Calculated properties

Task: estimate the HSE06 hybrid DFT result for interstitial W in diamond cubic Si in Fd-3m (in its lowest form at each charge).
Answer: thermodynamic transition level ε(+1/0) relative to the valence band maximum at a hydrostatic volumetric strain of -1.5% 0.340 eV, thermodynamic transition level ε(+1/0) relative to the valence band maximum at a hydrostatic volumetric strain of +1.5% 0.382 eV, charge transition level ε(+1/0) relative to the VBM at -2% biaxial strain in the (001) plane, most favorable defect orientation 0.235 eV, charge transition level ε(+1/0) relative to the VBM at +2% biaxial strain in the (001) plane, most favorable defect orientation 0.233 eV, ε(+1/0) − E_VBM for the lowest-energy orientation under [110] uniaxial stress at -1% strain 0.280 eV and ε(+1/0) − E_VBM for the lowest-energy orientation under [110] uniaxial stress at +1% strain 0.332 eV

Q: What does r2SCAN+rVV10 give for the 3-cation-layer free-standing (0001) slab of hexagonal wurtzite GaN (P63mc) ((2×2) surface cell of 35 Å², F⁻ added to the positive face and H⁺ to the negative face, 3 of each) (remark: not checked against measurements; sensitive to the arrangement of H)?
A: The vacuum level step across the film (positive-polarization side minus negative-polarization side) is 3.12 eV.

Q: What does r2SCAN meta-GGA give for a Zn atom (with a share of the trapped electrons; neighbours O at 1.94, 2.03 and 2.13 Å; nearest metal Zn at 2.40 Å; 3.83 Å from the defect) at an O vacancy holding one H (charge -1; as H on metal; the missing O was bonded to 2 In and 2 Zn; nearest metals Zn at 1.8 Å, In at 2.0 Å, In at 2.3 Å, Zn at 2.4 Å and Zn at 3.3 Å) in amorphous oxide of In and Zn in the atomic ratio 1:3 (remark: a learned potential made the glass; it may ionize in a larger cell; metals trap two of the electrons, and in HSE06 such forms are almost never as stable as charge +1)?
A: The gain ΔN_s in sphere-integrated s-state occupation, referenced to the same atom in the defect-free system is 0.10.

Q: What does ωB97M-V/SMD//B3LYP-D4 with no outer waters give for the octahedral-to-trigonal-bipyramidal conversion of singlet [HfCl(OH)4(H2O)]⁻ into singlet [HfCl(OH)4]⁻ in water (water in the balanced reaction taken as liquid) (remark: not checked against measurements)?
A: The standard ΔG at 25 °C is 9.7 kJ mol⁻¹.

Q: What does r2SCAN meta-GGA give for the bcc Mo Σ3(111)[1-10] symmetric tilt grain boundary with interstitial H (uniaxial tensile strain along the GB normal at 0 K with fixed transverse dimensions, one hydrogen atom per 0.17 nm² of GB, bicrystal of 30 sites, 4.5 Å wide at its narrowest, 14 Å between GBs)?
A: The mean lateral stress (at the highest normal stress, tension positive) is 21.2 GPa and the shear stress on the boundary plane (at the highest normal stress) is 0.0 GPa.

Task: estimate the r2SCAN+rVV10 result for the reaction [CH3O]* + RuCp2 → C5H5* + [CH3O]Ru(C5H5)* (RuCp2 = bis(cyclopentadienyl)ruthenium) at a full inhibitor layer of trimethoxy(propyl)silane (bound by Si(nPr)(OMe)3 → SiC5H13O2* + CH3O*; 1.7 per nm²), less one molecule per cell, on bare TiN(100) (1.78 nm² cell) (remark: not checked against measurements; from a constrained structure, not a true saddle; the constraint may raise the top).
Answer: transition-state energy relative to the separated reactants 2.89 eV and activation energy E_a referenced to the adsorbed state 3.84 eV

Q: What does r2SCAN meta-GGA give for the (11-20) surface of Be in P63/mmc (15.8 Å slab, relaxed in the 1×1 cell, cut between atomic planes 1.13 Å apart)?
A: The work function Φ is 3.9 eV.
Measurements on Be (hcp, P63/mmc) find a work function of 4.98 eV.

Q: What does r2SCAN meta-GGA give for an O vacancy near the interface of amorphous Al2O3 on amorphous InGa3Zn2O8 (4.0 Å into the amorphous InGa3Zn2O8 from interface 1, at a site bonded to 2 Ga + 1 In) (remark: one site in one model; a metastable level in HSE06; the glass itself may hold the carrier; the same calculation in HSE06 missed its lab check)?
A: The E(+1/0) − E_V, with E_V of amorphous InGa3Zn2O8 is 1.24 eV.